Computed values

Within r2SCAN ΔSCF, an O atom (of a hydroxyl; neighbours Ga at 1.91 Å (which has 5 O), In at 2.31 Å (3 O); H at 0.967 Å; 0.97 Å from the defect) at interstitial H (charge -1; as a hydroxyl; nearest metals Ga at 2.4 Å, In at 2.6 Å, Ga at 2.7 Å, Ga at 2.9 Å and Zn at 3.1 Å) in amorphous InGaZnO4 quenched at 3 K/ps (remark: a learned potential made the glass; metals trap two of the electrons, and in HSE06 such forms are almost never as stable as charge +1; without the cell's charged background, about 0.2 eV higher per unit of positive charge) is found to have an O 1s core-level shift (CLS) from the mean O binding energy in the pristine film of 0.70 eV.